Computed values

Formula & Space group & Method & Remark & Energy of formation [eV/atom] & measured \\
\hline
TiTaSi4 & Amm2 & MS2 & doubtful: it includes the strain energy of another functional's geometry & -0.28 & - \\
Pd2GeSi & Pmn21 & DFT-LDA & doubtful: it includes the strain energy of another functional's geometry & -0.54 & - \\
YScInN$_{3}$ & P3m1 & DFT (PBE) & - & -1.08 & - \\
ordered Ta$_{0.4}$Nb$_{0.6}$P & Immm & DFT (PBE) & doubtful: it includes the strain energy of another functional's geometry & -0.58 & - \\
orthorhombic germanium monosulfide & - & PET-OMat-S (machine-learned potential) & doubtful: it includes the strain energy of another functional's geometry & -0.26 & formation enthalpy = -69 kJ/mol (orthorhombic) \\
WMoS$_{2}$Se$_{2}$ & Pm & PBE+D3(BJ) & - & -0.79 & - \\
BaO2 & Fm-3m & MACE-MPA-0 (machine-learned potential) & - & -1.40 & BaO2 (I4/mmm): formation enthalpy = -629.7 kJ/mol (298 K) \\
orthorhombic ReW2NbS8 & Pmm2, orthorhombic & rev-vdW-DF2 & - & -1.00 & - \\